formula, symmetry, functional, average distance from the S site to its 3 nearest neighbors [Å]
SnPtS4, C2/m, PBE+D3(BJ), 2.487
Sn3GeS8, P2/m, PBE+D3(BJ), 2.542